First-principles data

With rev-vdW-DF2, we obtain for the band of the bend of OH bonded to Si (the higher in wavenumber of 2 such; one mode per cell) at the reacting site after the step O-H* + SiMe3(OMe) → O-SiMe2(OMe)* + CH4 on α-cristobalite SiO₂(101) surface with 4.9 single silanol groups per nm² (1.6 nm² supercell) (remark: not checked against measurements; the product may have lower forms) an infrared intensity (per cell, field normal to the surface) of 4.3 km/mol.
Calculations on an O atom (bonded to 3 Ga at 1.86 to 1.93 Å) (the highest in coupling of 3 such) in Ga₂O₃ in the amorphous phase (quenched sample no. 5, free of defects) with r2SCAN with semicore states (remark: such values missed their lab check; a learned potential made the glass) yield a quadrupole coupling C_Q of ¹⁷O of 6.67 MHz.
Calculations on EtSH adsorbed on GaN(10-10), with one OH on each top Ga and one H on each top N (molecularly adsorbed at 1.01 per nm²) with ωB97M-V//r2SCAN+rVV10 (remark: not checked against measurements) yield an adsorption energy (negative if bound) of -0.53 eV.
Calculations on In-Sb bond oxidation in an aqueous medium with H₂O₂ as the oxidizing agent (InSb represented by an In(OH)₂(H₂O)-SbH₂ cluster) (stepwise oxidative pathway, 1 M etchant, 3 added explicit waters) with ωB97M-V/C-PCM//B3LYP-D4 (remark: this method missed its lab check; probably too high, as this functional overestimates saddles with a long O-O bond; the metal has fewer neighbors than in many solids, so may react far more easily than its film; the metal may hold too few waters; ωB97M-V's barriers on metals are below measured ones) yield a Gibbs energy barrier at 25 °C (largest rise from the reactants or any minimum reached first) of 104.5 kJ/mol and a log10 of the Eyring rate per bond in s⁻¹ (25 °C, 1 mol/L of etchant) of -5.5.
With r2SCAN+rVV10, we obtain for a free-standing (210) film of 8 cation layers cut from antipolar orthorhombic (Pbca) HfO2 (indexed on a 10.0 × 5.2 × 5.0 Å cell, with 6 H2O taken up on each face per 73 Å² cell) (remark: not checked against measurements; sensitive to the arrangement of H; the k-mesh can miss a band edge) an ionisation energy (mean of both faces) of 6.36 eV, an electron affinity (mean of both faces) of 1.37 eV and a calculated band gap (counting any surface states) of 4.98 eV.
With DD-r2SCAN, we obtain for a Co substitutional on Ti in anatase O₂Ti (spin magnetic moments of 3 and 2 μB in charge states +2 and +1, respectively, metastable in charge state +1) (remark: the same atoms are lower as another defect; the spin is unsure; the host itself traps this carrier about as well) a transition level above valence band (+2/+1) of 1.07 eV and a transition level below conduction band (+2/+1) of 2.90 eV.
Calculations on the reaction N-H* + SiMe2Cl2 → N-SiMe2Cl* + HCl (first ligand exchange) on β-Si3N4(0001) with 6.0 NH2 and 6.0 NH per nm² (1.50 nm² cell) with transition-state theory on HSE06-D3(BJ)//r2SCAN+rVV10 with a ωB97M-V cluster correction (remark: r2SCAN+rVV10 missed its lab check on barriers) yield a log10 of the rate constant of crossing the barrier in s⁻¹ (from the adsorbed state, 300 °C) of 5.5 and a log10 of the rate constant of crossing the barrier in s⁻¹ (from the adsorbed state, 400 °C) of 6.4.
With PBEsol (partly with r2SCAN force constants) + T-matrix and Boltzmann transport, we obtain for interstitial Mn in α-Al2O3 (space group R-3c) (charge +3, 2 unpaired electrons, no free-carrier scattering, 1e20 defects/cm³) (remark: the same calculation in r2SCAN missed its lab check on dopants that give free carriers; the defect's scattering is probably a little low; leaves out scattering by the defect's spin or reorientation) a mean phonon-defect scattering rate (2 THz) of 2.8 ns⁻¹, a mean phonon-defect scattering rate (3 THz) of 15 ns⁻¹, a mean phonon-defect scattering rate (4 THz) of 50 ns⁻¹, a mean phonon-defect scattering rate (6 THz) of 300 ns⁻¹, a mean phonon-defect scattering rate (8 THz) of 220 ns⁻¹ and a mean phonon-defect scattering rate (12 THz) of 250 ns⁻¹.